At the PW91 level, NiFe (No. 187) shows a magnetization M of 1.57 μ_B/atom. Experiment gives Fe0.5Ni0.5 (alloy, Fm-3m) a saturation moment per atom of 1.56 μB (single crystal, 300 K, disordered, volume magnetization).
At the DFT (PBE) level, La2ScAlO6 (No. 123) (2 + 2 superlattice) shows an atomic volume of 12.3 Å^3/atom.
According to HSE06@PBE, CsSnClI2 (No. 123) has a calculated VBM–CBM gap of 0.81 eV.
At the MACE-MPA-0 (machine-learned potential) level, LaLuY2O6 (No. 156) (1 + 1 superlattice) shows an atomic volume of 14.2 Å^3/atom.